Calculated properties

Tl4In2TeSe4 (Cmc2_1); HSE06+D3; calculated band-gap energy 1.5 eV
La2SbO5 (P-1); r2SCAN+rVV10; mass per unit volume 6.28 g cm⁻³; formation energy ΔEcp relative to the most competing phases 75 meV/atom
LiAg3Se2 (P-3m1); HSE06 with spin-orbit coupling; smallest energy separation ΔE between EF and a Weyl or Dirac crossing with the HSE06 hybrid functional 0.02 eV; Weyl node separation (nodes closest to EF, HSE06) 0.00 Å⁻¹; smallest band gap on a k-space sphere around the Weyl or Dirac node closest to the Fermi level (HSE06) 0.144 eV; log10 of the conduction electron concentration in cm⁻³ at 300 K (HSE06) 18.6
Cr2Sn2S5 (P-3m1); r2SCAN+rVV10; volume per atom 20 A^3/atom
Mn2NiCu (I4/mmm); DFT (r2SCAN); net spin moment 0.0 μ_B/atom
Bi2CuInO6 (P1); r2SCAN+rVV10; ΔHf -1.3 eV atom⁻¹
Li4AsN3 (Ibca), (100)-oriented surface; DFT (r2SCAN) (remark: may be polar); E_surf 1.4 J/m2
AlRuO3 (C2/m); DFT (r2SCAN); mass per unit volume 5.55 g cm⁻³; formation energy ΔEcp relative to the most competing phases 168 meV/atom; cohesive energy 5.71 eV atom⁻¹
Sr3VSb3 (Cmce); DFT (r2SCAN) (remark: the magnetic order is undecided); net spin moment 0.1 μ_B/atom
Ca2TiTcO6 (P2_1/c), (010)-oriented surface; DFT (r2SCAN); E_surf 1.4 J/m2
Sr5GeAs2 (I-4); DFT (r2SCAN); calculated band-gap energy 0.0 eV
cuprous ferrite (I2_13); r2SCAN+U; mass per unit volume 3.75 g cm⁻³; formation energy ΔEcp relative to the most competing phases 242 meV/atom [lab value: CuFeO2 (delafossite, R-3m): density = 5.41 g/cm³]
PtTcO4 (I4_1md); hybrid DFT (HSE06); HSE06 mean altermagnetic band splitting 0.117 eV
In2GeTe4 (P1); r2SCAN+rVV10; volume per atom 33 A^3/atom
LaTi4Pd2 (P4/nmm); DFT (r2SCAN) (remark: the magnetic order is undecided); net spin moment 0.2 μ_B/atom
NbCoPd4 (P4/nmm); DFT (r2SCAN) (remark: the magnetic order is undecided); net spin moment 0.0 μ_B/atom
Fe5B3 (I4/mcm); DFT (r2SCAN); modulus of rigidity 149 GPa; Young's modulus 367 GPa
PtSiSb2 (Pca2_1), nonmagnetic calculation; r2SCAN+rVV10; ΔHf -0.4 eV atom⁻¹
NaCu2O2 (Pnma); DFT (r2SCAN); modulus of rigidity 36 GPa; Young's modulus 93 GPa
NaSrNi2Ti8N12 (C2/m); DFT (r2SCAN); calculated band-gap energy 0.0 eV
SrMn2P2 (P-3m1); r2SCAN+rVV10; volume per atom 21 A^3/atom
LaRe2As5 (P-1), no spin; r2SCAN+rVV10; ΔHf -0.5 eV atom⁻¹
TlAuO2 (Cmcm), (130) surface; DFT (r2SCAN); E_surf 0.2 J/m2
BaTi4Cu2 (P6_3/mmc); DFT (r2SCAN); ΔHf 0.2 eV atom⁻¹
NiMn2TeO6 (R3); r2SCAN+U; net spin moment 0.2 μ_B/atom
zinc-blende Ge0.5Si0.5 (F-43m); DFT (r2SCAN); modulus of rigidity 64 GPa; Young's modulus 153 GPa
Cu4(SO4)Te (P1); r2SCAN+rVV10; mass per unit volume 6.15 g cm⁻³; formation energy ΔEcp relative to the most competing phases 51 meV/atom; cohesive energy 4.08 eV atom⁻¹; density of states at the Fermi energy 0.10 per eV per atom
TlAgF4 (R-3m); DFT (r2SCAN); volume per atom 14 A^3/atom
Nb2MoO6 (Pna21); hybrid DFT (HSE06); ΔHf -2.4 eV atom⁻¹
lanthanum yttrium oxide (R-3), (01-12)-oriented surface; DFT (r2SCAN); E_surf 0.9 J/m2
Ba3Sr4Hf6V2Sb2O17 (I4/mmm); DFT (r2SCAN); volume per atom 16 A^3/atom
Fe2PdSb6 (P2_12_12); r2SCAN+rVV10; calculated band-gap energy 0.0 eV